First-principles data

ωB97X-D3(BJ) run on homogeneous gas reaction in which Co(CH₂CHCH₂)(CO)₃ and SiH₂I₂ swap ligands to yield CoI(CO)₃ and SiH₂ICH₂CHCH₂ finished: length of the reacting Co–C bond in the first reactant = 1.99 Å, Mayer bond index for the Co-C bond that reacts in the first reactant = 1.93, net charge on the Co atom in reactant 1 by Hirshfeld partitioning = -0.02 e, R_Si–I (reacting bond in reactant 2) = 2.41 Å, Si-I Mayer BO (reacting bond, reactant 2) = 1.18, net atomic charge of Si in the second reactant from Hirshfeld analysis = 0.24 e
ωB97X-D3(BJ) run on reactant complex of the gas-phase ligand exchange Co(EtCp)2 + AlH3 → CoH(EtCp) + AlH2(EtCp), doublet finished: Co–C separation for the bond that undergoes scission in the reaction = 2.09 Å, MBO(Co–C) for the bond broken during the reaction = 2.17, Al–H separation for the bond that undergoes scission in the reaction = 1.59 Å, MBO(Al–H) for the bond broken during the reaction = 0.94, Co–H separation for the bond created by the reaction = 3.50 Å, MBO of the Co–H bond that forms in the reaction = 0.00